Computed values

According to r2SCAN+U, Na2CuPt2O6 (C2/m) has a magnetic moment of 0.00 μB per atom.
At the r2SCAN+rVV10 level, C4H13N3NiO6V2 (P-1) shows a magnetic moment of 0.07 μB per atom.
According to DFT-r2SCAN, KLiRuF6 (P312) has a magnetic moment of 0.22 μB per atom.
At the r2SCAN+U level, LaCr(AsO4)2 (P-3m1) shows a magnetic moment of 0.00 μB per atom.
According to DFT-r2SCAN, Ba4LaSn3O12 (Im-3m) has a magnetic moment of 0.05 μB per atom.
At the DFT-r2SCAN level, ordered K0.5Na0.5RuO4 (C2/m) shows a magnetic moment of 0.00 μB per atom.
According to DFT-r2SCAN, Ti5NbZn2 (I4/mmm) has a magnetic moment of 0.36 μB per atom.
At the DFT-r2SCAN level, K2AcRhO5 (Immm) shows a magnetic moment of 0.00 μB per atom.
According to DFT-r2SCAN, YFe2Co9 (P4/mbm) has a magnetic moment of 1.75 μB per atom.
At the DFT-r2SCAN level, Pd2Pt3 (I4/mmm) shows a magnetic moment of 0.33 μB per atom.
At the r2SCAN+U level, CsNa2CrO4 (I-42m) shows a magnetic moment of 0.00 μB per atom.
At the DFT-r2SCAN level, Mn2Pd2Au5 (Cc) shows a magnetic moment of 0.00 μB per atom.
At the DFT-r2SCAN level, Nb3MoS6 (P6322) shows a magnetic moment of 0.00 μB per atom.
According to DFT-r2SCAN, Fr3Be2F8 (R-3m) has a magnetic moment of 0.08 μB per atom.
At the r2SCAN+U level, Na2UTaO6 (P4mm) shows a magnetic moment of 0.00 μB per atom.
At the r2SCAN+U level, Tl2HgNpBr6 (R3) shows a magnetic moment of 0.30 μB per atom.